| crystal | space group | method | result |
|---|---|---|---|
| Rh5HfAs | P4/mmm | r2SCAN | unscreened plasma energy of free electrons 4.72 eV; least unscreened plasma energy over polarisations 4.47 eV; lowest plasmon 19.39 eV; sunlight absorbed by an opaque piece 40 %; daylight through a 10 nm film 19 %; width of hyperbolic range 0.00 eV |
| Y2AgIn8 | P4/mmm | r2SCAN | unscreened plasma energy of free electrons 4.92 eV; least unscreened plasma energy over polarisations 4.00 eV; lowest plasmon 11.83 eV; plasmonic quality −ε1/ε2 at 633 nm 0.71; sunlight absorbed by an opaque piece 28 %; daylight through a 10 nm film 18 % |
| TiNiAuAl | F-43m | r2SCAN | unscreened plasma energy of free electrons 4.50 eV; lowest plasmon 14.38 eV; sunlight absorbed by an opaque piece 48 %; daylight through a 10 nm film 30 %; mean interband ε2 from 800 to 2500 nm 26 |
| ZnNi3Sr2As4 | P-4m2 | r2SCAN | unscreened plasma energy of free electrons 3.56 eV; least unscreened plasma energy over polarisations 2.37 eV; lowest plasmon 15.29 eV; sunlight absorbed by an opaque piece 49 %; daylight through a 10 nm film 55 %; width of hyperbolic range 0.00 eV |
| Pd8NbTa2 | C2/m | r2SCAN | unscreened plasma energy of free electrons 2.65 eV; least unscreened plasma energy over polarisations 2.06 eV; lowest plasmon 10.13 eV; sunlight absorbed by an opaque piece 43 %; daylight through a 10 nm film 16 %; width of hyperbolic range 0.00 eV |
| In9Co2Sr | P6/mmm | r2SCAN | unscreened plasma energy of free electrons 3.01 eV; least unscreened plasma energy over polarisations 2.80 eV; lowest plasmon 11.83 eV; plasmonic quality −ε1/ε2 at 633 nm 0.08; sunlight absorbed by an opaque piece 38 %; daylight through a 10 nm film 14 % |
| V2LaGe2 | I4/mmm | r2SCAN | unscreened plasma energy of free electrons 2.37 eV; least unscreened plasma energy over polarisations 1.05 eV; lowest plasmon 15.55 eV; sunlight absorbed by an opaque piece 50 %; daylight through a 10 nm film 23 %; width of hyperbolic range 0.00 eV |
| AuCuSrSi2 | I-4m2 | r2SCAN | unscreened plasma energy of free electrons 5.53 eV; least unscreened plasma energy over polarisations 5.25 eV; lowest plasmon 14.51 eV; sunlight absorbed by an opaque piece 45 %; daylight through a 10 nm film 40 %; width of hyperbolic range 0.00 eV |
| Al3Ag2Ba2 | C2/m | r2SCAN | unscreened plasma energy of free electrons 3.41 eV; least unscreened plasma energy over polarisations 1.56 eV; lowest plasmon 9.13 eV; plasmonic quality −ε1/ε2 at 633 nm 0.45; sunlight absorbed by an opaque piece 44 %; daylight through a 10 nm film 45 % |
| Zn5Ni5La2 | Pmmm | r2SCAN | unscreened plasma energy of free electrons 4.34 eV; least unscreened plasma energy over polarisations 3.21 eV; lowest plasmon 12.40 eV; plasmonic quality −ε1/ε2 at 633 nm 0.33; sunlight absorbed by an opaque piece 37 %; daylight through a 10 nm film 32 % |
| CuZr4N2 | Cmcm | r2SCAN | unscreened plasma energy of free electrons 2.97 eV; least unscreened plasma energy over polarisations 2.35 eV; lowest plasmon 15.93 eV; sunlight absorbed by an opaque piece 47 %; daylight through a 10 nm film 27 %; width of hyperbolic range 0.00 eV |
| AlFe4Ta | F-43m | r2SCAN | unscreened plasma energy of free electrons 3.23 eV; lowest plasmon 19.71 eV; plasmonic quality −ε1/ε2 at 633 nm 0.03; sunlight absorbed by an opaque piece 40 %; daylight through a 10 nm film 18 %; mean interband ε2 from 800 to 2500 nm 45 |
| Al2PrSi2 | P-3m1 | r2SCAN | unscreened plasma energy of free electrons 4.45 eV; least unscreened plasma energy over polarisations 1.90 eV; lowest plasmon 14.79 eV; interband onset 0.38 eV; sunlight absorbed by an opaque piece 49 %; daylight through a 10 nm film 27 % |
| AlGd3O | Pm-3m | r2SCAN | unscreened plasma energy of free electrons 1.77 eV; lowest plasmon 9.22 eV; plasmonic quality −ε1/ε2 at 633 nm 0.32; sunlight absorbed by an opaque piece 44 %; daylight through a 10 nm film 26 %; mean interband ε2 from 800 to 2500 nm 30 |
| L12 Tl3Y | - | r2SCAN | unscreened plasma energy of free electrons 6.52 eV; lowest plasmon 11.10 eV; plasmonic quality −ε1/ε2 at 633 nm 0.98; sunlight absorbed by an opaque piece 24 %; daylight through a 10 nm film 24 %; mean interband ε2 from 800 to 2500 nm 43 |
| ZnCuTiHf | F-43m | r2SCAN | unscreened plasma energy of free electrons 3.23 eV; lowest plasmon 14.48 eV; plasmonic quality −ε1/ε2 at 633 nm 0.06; sunlight absorbed by an opaque piece 48 %; daylight through a 10 nm film 35 %; mean interband ε2 from 800 to 2500 nm 28 |